First-principles data

fluorinated rutile SnO2(110) surface with F coverage of 9.3 nm⁻², reaction Sn(N2H4)* + 4 F* → Sn vacancy + SnF4(N2H4)(g) at a top Sn atom (originally bonded to 5 O and 1 F), 1.29 nm² cell by RPBE//r²SCAN+rVV10 (remark: not checked against measurements; a state may be metastable; sensitive to the slab's thickness) -> etch product desorption energy 1.97 eV
α-quartz SiO2, Hg(Si) defect, charge +1, spin 3/2, about C1 symmetry, nucleus: O with 1 Si at 1.69 Å and 1 Hg at 1.98 Å, 2.99 Å from the atom with the most spin by r²SCAN on HSE06 geometries (remark: a lower, rearranged state exists; the ground state is unsure) -> e²qQ/h for ¹⁷O -6.41 MHz, site spin magnetisation (Voronoi-cell integration) 0.560 electrons
Ru at the symmetric Σ9 (221)[1-10] tilt GB in Ir (fcc), substituting for Ir, 1.13 solute atoms per nm² by PBEsol + Landauer transport (remark: the same calculation in r2SCAN missed its lab check on pure metals' clean boundaries; may not be converged) -> added area-specific resistance vs. the undoped boundary 0.009 fΩ m², AR 0.619 fΩ m², mean electron reflection probability 55.0 %, Landauer–Büttiker conductance per unit area 0.8890 ×10¹⁵ S/m²
OH-terminated wurtzite ZnO(0001) (5.6 bridging OH nm⁻²), band of the rock of CH3 bonded to Si (the 3rd highest in wavenumber of 3 such; one mode per cell) at the reacting site after the step O-H* + SiMe3(NMe2) → O-SiMe3* + HNMe2, 1.1 nm² cell by r²SCAN+rVV10 (remark: not checked against measurements; the slab has an unscreened polarization field; the product may have lower forms) -> infrared intensity per cell for polarization perpendicular to the surface 0.0 km/mol
otherwise passivated Si(001)-(2×1):H surface, reaction GeH3SiH3(g) → GeH3* + SiH3* (dissociative adsorption) at the two atoms of one dimer (bare Si and bare Si), 2.36 nm² cell by RPBE//r²SCAN+rVV10 (remark: r2SCAN+rVV10 missed its lab check on barriers; a lower path may exist) -> Ea (from the adsorbed state) 0.73 eV, ΔETS (vs. separated reactants) 0.94 eV, reverse barrier 2.82 eV, overall barrier height, max(Ej − Ei) over all states i and later states j 0.94 eV
AlHI* → AlH* + I* on D0₂₃-ZrAl3(110), Al-terminated by RPBE//rev-vdW-DF2 -> reaction barrier measured from the adsorbed reactant 0.12 eV
ligand exchange in water (C6H18N4 + [Ga(H2O)6]³⁺ ⇌ [Ga(C6H19N4)(OH)(H2O)2]³⁺ + 3 H2O), ligand, in any protonation state: triethylenetetramine by ωB97M-V/C-PCM//B3LYP-D4 with no outer waters (remark: the same calculation in ωB97M-V/SMD missed its lab check) -> base-10 logarithm of the binding constant K at 25 °C 45.1
amorphous In-Zn mixed oxide with a molar In-to-Zn ratio of 2:1, O atom (neighbours In at 2.03 Å (which has 4 O), In at 2.05 Å (4 O), In at 2.17 Å (6 O); 2.59 Å from the defect) at an O vacancy (charge +2; the missing O was bonded to 4 In; nearest metals In at 2.4 Å, In at 2.5 Å, In at 2.5 Å, In at 2.7 Å and Zn at 3.5 Å), 1 eV broadening, energy scale calibrated to ZnO's measured peak by r²SCAN with half a core hole (remark: such values missed their lab check; a learned potential made the glass) -> O K-edge absorption onset at a cross section of 0.25 Mb 530.80 eV, normalized first moment of the O K-edge XAS spectrum over 528–548 eV 538.33 eV, O K-edge XAS peak position (1st of 3 peaks) 535.4 eV, O K-edge XAS peak position (peak 2 of 3) 540.1 eV, O K-edge absorption peak energy (3rd of 3 peaks) 546.1 eV
AlN:Ca,Si (16.7 and 16.7 cat%, respectively), layered hexagonal structure with the layers fixed flat, clamped to the wurtzite phase's (0001) plane at -2% biaxial strain, one quasi-random Al32Ca8Si8N48 cell by r²SCAN+rVV10 -> effective coordination number of N 3.0, mean bond distance of N to its bonded neighbours 1.810 angstrom
Mo(110) with no preadsorbed species, band of the rock of NH2 bonded to Mo and N (mixed with the twist of NH2 bonded to Mo and N; bend of NH bonded to two Mo and N; one mode per cell) at the reacting site after the step N2H4 → NHNH2* + H* (N2H4 dissociates at a bond to H), 1.1 nm² cell by r²SCAN+rVV10 (remark: such values missed their lab check in r2SCAN+rVV10; the product may have lower forms) -> ν̃_harm 573 1/cm, harmonic wavenumber after deuteration (H → D) 424 1/cm
BHF adsorbed on the Rh(100) surface by rev-vdW-DF2 (remark: some starts fell apart, so it may be short-lived) -> net atoms-in-molecules (AIM) charge of the adsorbate 0.02 e, work function change upon adsorption at one adsorbate per 1.16 nm² 0.17 eV, highest harmonic vibrational frequency of the adsorbate 2332 1/cm
lone Ti atom on unsupported monolayer 1H-MoS2 with one S vacancy on the upper face, under 4% in-plane biaxial tension by HSE06+rVV10 on r²SCAN+rVV10 geometries (remark: not checked against measurements) -> Eb(top→bottom) through the sheet, referenced to the landing site 2.47 eV, permeation barrier through the sheet from the lower side, relative to the adsorption site where the atom lands 1.28 eV
Ru substituting for Cu at the Σ5 (310)[001] symmetric tilt grain boundary in fcc Cu, one Ru atom per 0.20 nm² of boundary, pulled along its normal at 0 K with the lateral lattice held, 40-site bicrystal 3.6 Å across at its narrowest with boundaries 12 Å apart by r2SCAN (remark: not checked against measurements; usually a few % past an instability) -> theoretical tensile strength from the maximum of the normal stress–strain curve 18.7 GPa
reaction Al(CH3CH(CH2)CH3)(acac)* → Al(acac)* + CH3CH(CH2)CH3* on Al-terminated NiAl(100), acac: acetylacetonate by RPBE//rev-vdW-DF2 (remark: this method puts whole depositions too far uphill) -> reaction energy at infinite separation of the adsorbed species 0.55 eV
intermediate of the gas-phase oxidative addition NbHCp2 + SiH4 → NbH2(SiH3)Cp2, triplet, with both the old and the new bonds by ωB97X-D3(BJ) -> entropy difference ΔS vs. free reactants (298 K, 1 bar) -137.7 J/(mol K), H–Si bond length (additional bond between the reactants) 1.73 angstrom, MBO(H–Si) for the additional bond between reactants 1 and 2 0.42, q_Hirshfeld (first reactant fragment) 0.19 e, sum of atomic spin populations over the first reactant 1.84
amorphous In-Ga-Zn oxide (In:Ga:Zn = 2:1:2), In atom (bonded to 6 O; 3.95 Å from the defect) at an O vacancy holding one H (charge +1; as H on metal; the missing O was bonded to 1 In and 3 Zn; nearest metals Zn at 1.9 Å, Zn at 2.3 Å, Zn at 2.5 Å, In at 2.8 Å and Zn at 3.8 Å) by LAK on r²SCAN geometries (remark: such values missed their lab check, which had only other elements; a learned potential made the glass) -> ¹¹⁵In quadrupolar coupling constant C_Q 127 MHz